Task: estimate the PBE0-D3(BJ)//ωB97X-D3(BJ) result for the electron-impact fragmentation of BH(OH)2 gas into the cation B(OH)2⁺ and the atomic anion H⁻ (remark: not checked against measurements).
Answer: thermodynamic energy threshold E_thr at 0 K 10.60 eV

Task: estimate the r²SCAN result for Ca on Ga's site in zinc-blende GaAs [F-43m] (charge -1).
Answer: diagonal element of the isotropic on-site force-constant matrix of Ca 8.0 eV/Å²

Task: estimate the r2SCAN+rVV10 result for H2 adsorbed on amorphous HfO2 slab (OH density 6.7 nm⁻²) after MoCl5 → MoCl4(ads) + Cl(ads) (supercell area of 1.19 nm²) (remark: not checked against measurements; one patch of a glass that a learned potential made).
Answer: energy change on adsorption of the intact molecule (negative if bound) -0.06 eV

Task: estimate the RPBE//rev-vdW-DF2 result for the reaction Rh(CH2CHCCH2)(Cp)* → Rh(Cp)* + CH2CHCCH2* on Rh(111) (remark: this method puts whole depositions too far uphill).
Answer: reaction energy for separately adsorbed reactants and products -0.19 eV

Task: estimate the PBE0-D3(BJ)//ωB97X-D3(BJ) result for the gas-phase reaction Zr(N(CH3)2)4 + cyclo[OSiH2OSiH2] → Zr(OSiH2OSiH2N(CH3)2)(N(CH3)2)3 (second reactant: a molecular model of a siloxane ring of two Si; surface modeled: silica) (remark: not checked against measurements).
Answer: enthalpy change at 298 K from the separated reactants to the singlet activated complex of step 2 of 2 -124.2 kJ/mol

Task: estimate the r²SCAN result for an O atom (bonded to 2 Ga and 1 Zn; 2.28 Å from the defect) at an O vacancy (charge +2; the missing O was bonded to 3 In and 1 Ga; nearest metals In at 2.2 Å, Ga at 2.2 Å, In at 2.4 Å, In at 2.7 Å and Zn at 3.0 Å) in amorphous In-Ga-Zn-O (In:Ga:Zn = 4:1:1) (remark: not checked against measurements; a learned potential made the glass; includes a lasting rearrangement of the glass; without the cell's charged background, about 0.2 eV higher per unit of positive charge; with the core hole its sign may differ).
Answer: initial-state ΔBE(O 1s) vs. the O mean in the defect-free film 0.42 eV and initial-state O 1s core-level binding energy shift relative to the same atom in the defect-free structure 0.50 eV

Q: What does r²SCAN give for a Ga atom (with a share of the trapped electrons; neighbours O at 1.90, 1.92 and 1.95 Å; nearest metal Ga at 2.51 Å; 1.22 Å from the defect) at an O vacancy (charge 0; the missing O was bonded to 3 Ga; nearest metals Ga at 1.2 Å, Ga at 1.9 Å, Ga at 2.5 Å, Ga at 3.3 Å and Ga at 3.4 Å) in amorphous form of Ga2O3 (remark: a learned potential made the glass; includes a lasting rearrangement of the glass)?
A: The additional s electron count in the atom's sphere compared with its defect-free value is 0.11.

Q: What does BEEF-vdW on rescaled rev-vdW-DF2 geometries give for inward hopping of S at the Al (111) facet (2.0 S/nm², most stable surface site → most stable subsurface site within the top 2.15 Å) (remark: not checked against measurements)?
A: The Ea (overall, without ZPE) is 2.48 eV.

Q: What does HSE06 give for interstitial F next to interstitial F in wurtzite GaN [P63mc] (in its lowest form at each charge) (remark: not checked against measurements)?
A: The E_f(strained) − E_f(unstrained) for q = -2 at EF = E_VBM, hydrostatic ΔV/V0 = -1.5% is 332 meV, the E_f(strained) − E_f(unstrained) for q = -2 at EF = E_VBM, hydrostatic ΔV/V0 = +1.5% is -322 meV, the E_form(ε_biax = -2%) − E_form(ε_biax = 0), (001) plane, q = -2, EF = EV is 316 meV, the E_form(ε_biax = +2%) − E_form(ε_biax = 0), (001) plane, q = -2, EF = EV is -614 meV, the strain-induced shift in formation energy for the lowest-energy defect orientation, uniaxial stress along [100], -1% strain, q = -2, EF = E_VBM is -32 meV and the strain-induced shift in formation energy for the lowest-energy defect orientation, uniaxial stress along [100], +1% strain, q = -2, EF = E_VBM is -137 meV.

Q: What does harmonic transition-state theory on RPBE//rev-vdW-DF2 give for the elementary step Ta(CH3)3Cl2* + * → Ta(CH3)3Cl* + Cl* on TaSi2(10-12) with Si termination (remark: the reactant is unbound in this method, so this means little)?
A: The base-10 logarithm of the forward reaction rate constant in s⁻¹ at 200 °C is 10.7, the base-10 logarithm of the forward reaction rate constant in s⁻¹ at 300 °C is 11.1 and the base-10 logarithm of the forward reaction rate constant in s⁻¹ at 400 °C is 11.4.

Q: What does scalar-relativistic r2SCAN give for the isolated neutral Y–Nb diatomic system (lowest-lying electronic state obtained)?
A: The splitting between the two lowest-energy electron configurations found (R = 1.6 Å) is 0.56 eV, the splitting between the two lowest-energy electron configurations found (R = 1.8 Å) is 0.54 eV, the splitting between the two lowest-energy electron configurations found (R = 2 Å) is 0.17 eV and the splitting between the two lowest-energy electron configurations found (R = 2.2 Å) is 0.15 eV.

Q: What does optB88-vdW//rev-vdW-DF2 give for the reaction Ti(N(CH3)2)3(Cp)* → Ti(CH3NCH2)(N(CH3)2)2(Cp)* + H* on Si-terminated TiSi(210) (axes b < c < a) (remark: this method puts whole depositions too far uphill)?
A: The reaction energy for separately adsorbed reactants and products is 0.30 eV.

Q: What does rev-vdW-DF2 give for MoP4 [C2/c]?
A: The atomic volume is 16 Å³ per atom.

Task: estimate the r2SCAN+rVV10 result for a B1-MgO/B1-BeO (110) superlattice (5 and 1 cation planes in turn, stress-free, space group Pm, pseudocubic axes a ≤ b) (remark: not checked against measurements).
Answer: cell parameter a 4.143 Å, b 4.143 Å, length of lattice vector c 4.214 Å, V_cell/Z 18.08 Å3 and greatest deviation of any interaxial angle from 90° 1.0 °

Q: What does PBEsol (partly with r2SCAN force constants) + T-matrix and Boltzmann transport give for nitrogen substituting for oxygen in tetragonal GeO2 (-1 charge state, 1 × 10²⁰ defects per cm³, excluding scattering by free carriers, isotropic average) (remark: the same calculation in r2SCAN missed its lab check on dopants that give free carriers)?
A: The lattice thermal conductivity κL at 300 K in the mass-only approximation for defect scattering is 44.9 W m⁻¹ K⁻¹.

Task: estimate the r2SCAN+rVV10 result for polar orthorhombic (Pca21) Hf0.5Zr0.5O2 (clamped to the polar phase's (111) plane at +1% biaxial strain, in its own lowest orientation, one quasi-random Hf16Zr16O64 cell).
Answer: mean Hf charge state from Bader partitioning, positive for electron loss 2.73 e, mean Zr charge state from Bader partitioning, positive for electron loss 2.69 e and mean O charge state from Bader partitioning, positive for electron loss -1.36 e